DFT results

Within SCAN, Hf$_3$MoRu$_2$ [P4/mmm] (remark: doubtful) is found to have an electronic DOS in a window of about ±0.2 eV centered on the Fermi energy of 0.615 states/eV per atom. AgPt$_5$ [Cmmm] was studied in DFT (LDA), where its electronic DOS in a window of about ±0.2 eV centered on the Fermi energy equals 1.162 states/eV per atom. CGe$_3$NbSi$_3$ [Amm2] was studied in DFT-HSE06, where its electronic DOS in a window of about ±0.2 eV centered on the Fermi energy equals 0.309 states/eV per atom. Within DFT-PBEsol, GaRe$_5$ [Cmmm] (ε$_{biax}$ = +1.5% in the (100) plane) is found to have an electronic DOS in a window of about ±0.2 eV centered on the Fermi energy of 1.007 states/eV per atom, an energy difference ΔE with respect to the unstrained lattice of 7.654 meV per atom and an average in-plane normal stress (+ tensile, − compressive) of 5.398 GPa. Within DFT-PBEsol, CN$_3$Ta$_2$Ti$_2$ [P3m1] is found to have an electronic DOS in a window of about ±0.2 eV centered on the Fermi energy of 0.636 states/eV per atom, a DOS spin polarization near E$_F$ of 11.77 %, a Voigt–Reuss–Hill shear modulus of 166.1 GPa, a Hill Young's modulus E$_H$ of 419.7 GPa, a c$_{11}$ of 560.4 GPa and a c$_{12}$ of 176.6 GPa. GaIn$_2$Te$_3$ [P-3m1] was studied in DFT (LDA), where its electronic DOS in a window of about ±0.2 eV centered on the Fermi energy equals 0.398 states/eV per atom. CaGa$_3$Mg [I-4m2] was studied in WC, where its electronic DOS in a window of about ±0.2 eV centered on the Fermi energy equals 0.235 states/eV per atom. Within DFT-PBEsol, CoMn$_2$Sn [F-43m] (remark: doubtful) is found to have an electronic DOS in a window of about ±0.2 eV centered on the Fermi energy of 1.067 states/eV per atom, a Fermi velocity averaged over the Fermi surface of 1.023 10⁵ m/s, a DOS spin polarization near E$_F$ of 85.57 % and a maximum local spin moment of 2.970 μ_B. Within DFT-r2SCAN, Hf$_2$Sb$_3$Sn [P-4m2] is found to have an electronic DOS in a window of about ±0.2 eV centered on the Fermi energy of 0.338 states/eV per atom, a polarization-averaged intraband plasma energy of 3.637 eV, a basal-plane Drude plasma energy ħω_p of 4.170 eV, a c-axis unscreened plasma energy of 2.217 eV, a product of resistivity and electron mean free path, averaged over directions of 25.20 10⁻¹⁶ Ω m² and a (ρλ)_ab of 20.08 10⁻¹⁶ Ω m². Within DFT-HSE06, AuPdY$_2$ [Fm-3m] is found to have an electronic DOS in a window of about ±0.2 eV centered on the Fermi energy of 0.558 states/eV per atom and a Fermi velocity averaged over the Fermi surface of 6.939 10⁵ m/s. MoPdTi$_4$ [P4/mmm] was studied in vdW-DF3-opt1, where its electronic DOS in a window of about ±0.2 eV centered on the Fermi energy equals 1.286 states/eV per atom. Within DFT (LDA), Cd$_3$Ni$_2$Zr [P6/mmm] is found to have an electronic DOS in a window of about ±0.2 eV centered on the Fermi energy of 0.762 states/eV per atom. Ge$_2$Mo$_2$NbZr [P4mm] was studied in DFT (LDA), where its electronic DOS in a window of about ±0.2 eV centered on the Fermi energy equals 0.623 states/eV per atom. Within rSCAN, F$_6$PdSn [R-3] (ε$_{biax}$ = +0.75% in the (0001) plane) is found to have an electronic DOS in a window of about ±0.2 eV centered on the Fermi energy of 0.885 states/eV per atom. Within DFT-PBEsol, Mo2Ru4AgAl [R-3m] (in the Mo2Ru4CuAl lattice) is found to have an electronic DOS in a window of about ±0.2 eV centered on the Fermi energy of 0.331 states/eV per atom. Within HISS, As$_2$BaIrRu [I-4m2] is found to have an electronic DOS in a window of about ±0.2 eV centered on the Fermi energy of 0.310 states/eV per atom. ZrRhPdCu [Pmmm] was studied in DFT (LDA), where its electronic DOS in a window of about ±0.2 eV centered on the Fermi energy equals 0.207 states/eV per atom and its Fermi velocity averaged over the Fermi surface equals 4.053 10⁵ m/s. HfIn [P2$_1$/m] (using the NbIn cell parameters) was studied in DFT (LDA), where its electronic DOS in a window of about ±0.2 eV centered on the Fermi energy equals 0.826 states/eV per atom and its Fermi velocity averaged over the Fermi surface equals 3.337 10⁵ m/s. La$_2$SbSe [P4/mmm] was studied in r2SCAN+D3(BJ), where its electronic DOS in a window of about ±0.2 eV centered on the Fermi energy equals 0.420 states/eV per atom and its Fermi velocity averaged over the Fermi surface equals 6.345 10⁵ m/s. Within MS-B86bl, Ca$_2$Ge$_2$NiRu [P-4m2] is found to have an electronic DOS in a window of about ±0.2 eV centered on the Fermi energy of 0.558 states/eV per atom. Within rSCAN, NbW2Mo [Fm-3m] is found to have an electronic DOS in a window of about ±0.2 eV centered on the Fermi energy of 0.424 states/eV per atom and a Fermi velocity averaged over the Fermi surface of 8.130 10⁵ m/s. Within r2SCAN+rVV10, Pt2RhAl [P4/mmm] is found to have an electronic DOS in a window of about ±0.2 eV centered on the Fermi energy of 0.614 states/eV per atom and a Fermi velocity averaged over the Fermi surface of 5.286 10⁵ m/s. Ga$_2$N$_4$ScY [P4/mmm] (using the YScIn$_2$N$_4$ cell parameters) was studied in revTPSS, where its electronic DOS in a window of about ±0.2 eV centered on the Fermi energy equals 0.130 states/eV per atom. Within HISS+SOC, CdCu [P4/mmm] is found to have an electronic DOS in a window of about ±0.2 eV centered on the Fermi energy of 0.207 states/eV per atom and a Fermi velocity averaged over the Fermi surface of 16.89 10⁵ m/s. InSc$_2$Zr [P4/mmm] (ε$_{biax}$ = -1% in the (001) plane) was studied in DFT-HSE06, where its electronic DOS in a window of about ±0.2 eV centered on the Fermi energy equals 0.666 states/eV per atom, its Fermi velocity averaged over the Fermi surface equals 3.904 10⁵ m/s, its energy difference ΔE with respect to the unstrained lattice equals 0.727 meV per atom and its average in-plane normal stress (+ tensile, − compressive) equals -0.729 GPa. AsGa$_2$N [P3m1] was studied in SCAN, where its electronic DOS in a window of about ±0.2 eV centered on the Fermi energy equals 0.120 states/eV per atom. Within DFT (LDA), Mo$_4$Ta [R-3m] is found to have an electronic DOS in a window of about ±0.2 eV centered on the Fermi energy of 0.500 states/eV per atom. Within DFT-PBEsol, CoLaRh [Imma] (remark: not the ground state) is found to have an electronic DOS in a window of about ±0.2 eV centered on the Fermi energy of 0.978 states/eV per atom, a DOS spin polarization near E$_F$ of -38.58 %, a Voigt–Reuss–Hill shear modulus of 32.60 GPa, a Hill Young's modulus E$_H$ of 90.33 GPa, a maximum local spin moment of 0.692 μ_B and a ν (Hill average) of 0.385. CaAu2 [Imma] was studied in DFT-HSE06, where its electronic DOS in a window of about ±0.2 eV centered on the Fermi energy equals 0.272 states/eV per atom. Within DFT-r2SCAN, CoMoN$_2$ [P6$_3$/mmc] is found to have an electronic DOS in a window of about ±0.2 eV centered on the Fermi energy of 0.062 states/eV per atom, a DOS spin polarization near E$_F$ of -38.44 % and a maximum local spin moment of 2.510 μ_B. La3Sb2Te [P-3m1] was studied in DFT (LDA), where its electronic DOS in a window of about ±0.2 eV centered on the Fermi energy equals 0.360 states/eV per atom. Within AM05, BaCoLaO$_4$ [I4mm] is found to have an electronic DOS in a window of about ±0.2 eV centered on the Fermi energy of 0.391 states/eV per atom, a DOS spin polarization near E$_F$ of -67.49 % and a maximum local spin moment of 1.905 μ_B.